Calculations on Br4Cs2InNa in P2/m with r²SCAN+rVV10 yield a principal component of the electric field gradient at the sodium site of 0.29 ×10²¹ V/m², a η of the EFG at Na of 0.25, a Na quadrupolar coupling magnitude of 0.740 MHz, a max. NQR freq. (Na) of 0.374 MHz, a principal component of the electric field gradient at the indium site of 1.71 ×10²¹ V/m² and a η of the EFG at In of 0.70.
With r²SCAN+U shifted to the HSE06 gap, we obtain for GaO6TiV2 in R3 a calculated absorption edge offset above E_g of 0.02 eV, a direct optical absorption onset E_onset at 10 μm⁻¹ of 1.41 eV, an optical absorption coefficient for vertical transitions at a wavelength of 589 nm of 37 per μm and an ideal solar conversion efficiency of a 0.5 micron thick PV cell without phonon-assisted absorption of 32.6 %.
With r²SCAN, we obtain for Pd3RhTe6 in R3 (remark: metallic, and in good metals electrons carry most of the heat) a B/G of 4.47, a longitudinal sound velocity v_L of 3.68 km/s, a v_t of 1.53 km/s, a mean sound speed of 1.73 km/s, a Debye temperature of 177 K and a κ_min of 0.44 W/m·K.
With r²SCAN, we obtain for Sr3Cu2In3 in C2/m a bare Drude plasma energy of 4.00 eV, a lowest of the three principal unscreened plasma energies of 2.62 eV, a lowest plasmon frequency of 10.44 eV, a −Re(ε)/Im(ε) at a wavelength of 633 nm of 0.57, a solar absorptivity of the opaque material of 35 % and a luminous transmittance T_lum for a 10 nm thin film of 37 %.
Calculations on K3LiO6Pb2 in C2/m with r²SCAN shifted to the HSE06 gap yield a direct optical absorption onset E_onset at 1 μm⁻¹ of 3.14 eV, a calculated absorption edge offset above E_g of 0.31 eV, a direct optical absorption onset E_onset at 10 μm⁻¹ of 3.57 eV, an optical absorption coefficient for vertical transitions at a wavelength of 589 nm of 0.00 per μm and an ideal solar conversion efficiency of a 0.5 micron thick PV cell without phonon-assisted absorption of 3.3 %.
Calculations on AlBaBiSe4 in P2_1/m with r²SCAN+rVV10 yield a conduction-band effective mass along b of 0.41 m0, an effective electron mass along c* of 1.1 m0 and an electron effective mass along the a axis of 1.8 m0.
With r²SCAN, we obtain for FeMoP2 in P6_3/mmc an absorptive part of the interband relative permittivity at 3 eV of 17 and an absorptive part of the interband relative permittivity at 5 eV of 13.
With r²SCAN, we obtain for SrYbAl3O7 in Cmm2 an energy above the convex hull of 39 meV/atom, a cohesion energy of 6.20 eV atom⁻¹, a theoretical density of 4.90 g cm⁻³ and a formation energy per atom including spin-orbit coupling of -3.338 eV atom⁻¹.